First-principles data

TeSe5 (space group #1) | PBE (remark: doubtful: the cell and its end members may not have kept one structure) | energy of mixing from Te and Se in the P3121 structure -0.211 meV/atom
ordered GaSe0.5S0.5, neutral sulfur-on-selenium antisite (SSe) in a sheet, calculated in a cell of 36 atoms | PBE | theoretical widest gap near the Fermi level 1.992 eV | theoretical gap between filled and empty levels 1.992 eV